Task: estimate the r2SCAN ΔSCF on r2SCAN+rVV10 geometries result for a surface Zn atom (bonded to 3 O, and to Cl of the adsorbate; 1.2 Å below the adsorbate-free surface's top heavy atom) beside intact adsorbed SiCl4 on pristine surface of amorphous InGaZnO₄ (at a coverage of 0.86/nm²) (remark: its lab check passed, but had no case like this; one small patch, and a learned potential made the glass; at best metastable, as a reacted form is lower).
Answer: core-level Zn 2p3/2 binding-energy shift (relative to the substrate's own line) 1.14 eV, initial-state part of the Zn 2p3/2 shift (relative to the substrate's own line) 1.00 eV and final-state (screening) part of the Zn 2p3/2 shift (relative to the substrate's own line) 0.14 eV

Task: estimate the scalar-relativistic LDA result for an isolated pair of neutral Li and V atoms (lowest electronic state found, head-on collision, by centre-of-mass energy) (remark: not checked against measurements).
Answer: distance of closest approach (at 1000 eV) 0.2551 Å and distance of closest approach (at 3000 eV) 0.1414 Å

Q: What does TASK on r2SCAN geometries give for heavily Si-doped GaN (P6₃mc) at a doping level of 9.2×10²⁰ cm⁻³ (2.08% of N replaced) (periodic neutral impurities, r2SCAN lattice of the undoped host, spin-orbit coupling neglected) (remark: not checked against measurements)?
A: The calculated band gap of the undoped host is 2.980 eV.

Q: What does transition-state theory on optB88-vdW//r2SCAN+rVV10 give for the reaction MoCl5 → MoCl4* + Cl* at a full inhibitor layer of acetic acid (bound by AcOH + OH* → C2H3O2* + H2O; 4.5 per nm²) on hydroxylated (1̄11) surface of monoclinic ZrO₂, with 4.5 bridging OH groups per nm² (at a gas pressure of 10 Pa, in a 1.33 nm² simulation cell) (remark: not checked against measurements; a higher saddle may lie on the way; a surface atom is drawn up, over an unknown barrier; an unconfirmed saddle; other bonds change too; the product can fall back, so it assumes a further step that takes 1 s; with estimated vibrations)?
A: The log10 of the net rate per site in s⁻¹, ignoring competing reactions (250 °C) is -4.4, the log10 of the net rate per site in s⁻¹, ignoring competing reactions (400 °C) is -4.3 and the log10 of the net rate per site in s⁻¹, ignoring competing reactions (550 °C) is -5.8.